tetragonal TiSi3C4 (No. 115), under 16 GPa by r2SCAN meta-GGA -> volume 10.3 Å³/atom
tetragonal Ga4NAs2Sb (No. 121) by GLLB-SC -> mean electron mass 0.05 m_e